When a (100)-oriented tetragonal PbSn4Se5 surface in I4/mmm (8.5 Å film) is calculated with LDA, the EA is 4.03 eV.
We ran PBE0@PBE on the (100) surface of Ga3PAs2 in Imm2 (6.0 Å film) and found that its theoretical energy band gap is 1.72 eV.
When a neutral C vacancy (next to 4 Ge) in GeSiC2 in P3m1 (32-atom cell, from the pure elements) is calculated with PBE+D3(BJ) (remark: doubtful: it includes the strain energy of another functional's geometry), the E_form is 2.02 eV.
We ran PBEsol+D3(BJ) on I substituting for Se in zinc-blende CdSe in F-43m (1 in 16) (remark: doubtful: it includes the strain energy of another functional's geometry) and found that its substitution energy is 0.52 eV.